Calculated properties

## Ta2V2WRu (P4mm)
LDA results
remark: doubtful: it includes the strain energy of another functional's geometry
energy of mixing ΔE_mix (reference states: Ta4WRu and V4WRu, both in space group P4/mmm): 29.59 meV per atom